{"compound": "amorphous InGaZnO4 generated with a cooling rate of 270 K/ps", "system": "O atom (bonded to 2 Ga and 2 Zn; to 2 Ga and 1 Zn without the defect; 2.56 Å from the defect) at an O vacancy holding one H (charge +1; as H on metal; the missing O was bonded to 1 In and 2 Ga; nearest metals Ga at 1.8 Å, Ga at 2.0 Å, In at 2.5 Å, In at 3.2 Å and Zn at 3.2 Å)", "method": "HSE06 on r²SCAN geometries", "remark": "such values missed their lab check; a learned potential made the glass; includes a lasting rearrangement of the glass", "quadrupole coupling C_Q of ¹⁷O [MHz]": 4.13}